Calculated properties

| Crystal | Space group | Functional | Width of hyperbolic range [eV] | Mean interband ε2 from 800 to 2500 nm |
|---|---|---|---|---|
| La2NiZn3Ge4 | #115 | DFT (r2SCAN) | 0.00 | 35 |